Computed values

Formula  Case  Method  Remark  Result
Σ17 (530)[001] symmetric tilt grain boundary in CsCl-type RhAl  -  r²SCAN + Landauer transport  this method missed its lab check on pure metals' clean boundaries  specific resistance 3.41 fΩ m²; mean electron reflection probability 59.5 %; Landauer conductance per area 0.1743 ×10¹⁵ S/m²
the hcp Ru(0001) / fcc Rh(111) junction  the lowest in energy of 3 small samples, listed from the bottom up, strained by up to 0.3%, close-packed rows parallel, with about 25% of the atoms exchanged at random between the two interfacial planes  r²SCAN + Landauer transport  this method missed its lab check on sharp joins of pure metals; the mixing is imposed, and needn't be stable; it has moments that may be an artifact  specific resistance 0.308 fΩ m²; mean electron reflection probability (incident from the lower Ru) 28.9 %; mean electron reflection probability (incident from the upper Rh) 45.3 %; Landauer conductance per area 1.206 ×10¹⁵ S/m²
asymmetric 41° intergranular boundary (1 0 -1 -2)/(-1 6 -5 -16) in Ru (hcp)  -  PBEsol + Landauer transport  the same calculation in r2SCAN missed its lab check  specific resistance 0.695 fΩ m²; mean electron reflection probability (incident from the (1 0 -1 -2) grain) 54.6 %; mean electron reflection probability (incident from the (-1 6 -5 -16) grain) 55.1 %; Landauer conductance per area 0.7884 ×10¹⁵ S/m²
the asymmetric 35.4° grain boundary (1 -4 1)/(-11 -4 5) (Σ27) in bcc W  -  LAK + Landauer transport  the same calculation in r2SCAN missed its lab check; a form of nearly equal energy has another resistance  specific resistance 1.66 fΩ m²; mean electron reflection probability (incident from the (1 -4 1) grain) 56.2 %; mean electron reflection probability (incident from the (-11 -4 5) grain) 54.5 %; Landauer conductance per area 0.3344 ×10¹⁵ S/m²